SnTe3Tl2 (Pnma, orthorhombic), (100) surface by r²SCAN+rVV10 => E_surf 0.31 J m⁻²
HfMnNi6 (P63/mmc) by r2SCAN meta-GGA => mean atomic volume 12.0 A^3/atom
Rb2Se4W (Pnma, orthorhombic) by r²SCAN+rVV10 => theoretical density 4.83 g/cm3, ΔE vs. competing phases -80 meV per atom, E_coh 3.96 eV/atom
Ta3Al (Pm-3n), (310) surface by r2SCAN meta-GGA => work function Φ 4.19 eV
BeTe2Zn (Pna2_1, orthorhombic) by HSE06 hybrid DFT => calculated minimum direct band gap 2.76 eV
CuRhSnS4 (Imma) by the study of doping limits (r²SCAN+rVV10, against HSE06's band edges) => n-type doping limit below the conduction band minimum 0.00 eV, lowest Fermi level attainable by p-type doping, referenced to the VBM 0.26 eV
AlSc3Si2 (Immm, orthorhombic), (112) surface by r²SCAN+rVV10 => work function Φ 3.96 eV
O3Sc2 (R-3, rhombohedral) by r2SCAN meta-GGA => magnetization M 0.00 μB per atom
Cu4Ge (I4/m, tetragonal) by r2SCAN meta-GGA => theoretical density 8.95 g/cm3, ΔE vs. competing phases 16 meV per atom, E_coh 3.87 eV/atom, electronic DOS g(EF) 0.26 per eV per atom
CdHgSTe (R3m, rhombohedral) by HSE06 hybrid DFT => calculated electronic band gap 0.31 eV
BaThPd2P2 (P-3m1), (0001) surface by the study of a molecule's splitting in DFT (r²SCAN, on a path from the gas that only a learned potential relaxed) (remark: on (0001)) => energy barrier for dissociating gaseous H2S on the surface (r²SCAN) 0.00 eV
HgHfS2 (P2/m) by vdW-DF3-opt2 => formation enthalpy -1.20 eV/atom
Al15Ba2Mg2 (R-3m, rhombohedral) by r²SCAN+rVV10 => K0 62 GPa
Rh2O3(II)-type In2O3 by HSE06 hybrid DFT => calculated electronic band gap 2.53 eV [measured: In2O3 (phase not stated): optical gap = 3.7 eV (direct)]
thorutite (O6ThTi2) by r2SCAN meta-GGA => magnetization M 0.00 μB per atom
ε-Cu15Si4, (111) surface by r2SCAN meta-GGA => r2SCAN-calculated energy of nondissociative adsorption of H2O -0.63 eV
CdS2O6F2 (R-3) by r²SCAN+rVV10 => calculated electronic band gap 5.21 eV
BNbRu (Pmma, orthorhombic) by r2SCAN meta-GGA => mean atomic volume 12.2 A^3/atom
NaMnAsO4 (Pnma) by r²SCAN+rVV10 => largest local moment 4.15 Bohr magnetons, net magnetization 0.00 T, energy by which FM order is favored over the best competing order -24 meV per magnetic atom
Ag2CdSiTe4 (I-4, tetragonal), (110) surface by r2SCAN meta-GGA (remark: on (110), next to Cd and Te) => DFT-r2SCAN reaction barrier for H2 dissociation from the adsorbed molecular precursor 0.93 eV, energy barrier for dissociating gaseous H2 on the surface (r²SCAN) 0.879 eV, r2SCAN saddle-point energy for H2 dissociation 0.88 eV
CoLaN3 (C2/m, monoclinic) by the study of doping limits (r²SCAN, against HSE06's band edges) => n-type doping limit below the conduction band minimum -0.098 eV, lowest Fermi level attainable by p-type doping, referenced to the VBM -0.33 eV
CuInTe2 (I-42d, tetragonal) by HSE06 with spin-orbit coupling => difference between the direct and fundamental band gaps (HSE06+SOC) 0.00 eV, HSE06 band gap reduction due to spin-orbit coupling 0.25 eV
BiSc2Te (Pbcm, orthorhombic) by r²SCAN+rVV10 (remark: 44% if the elements aren't told apart) => percentage area of the main crystallographic form in the equilibrium habit 24 %
Be15TlGe16P32 (P-4) by r2SCAN meta-GGA => K0 89 GPa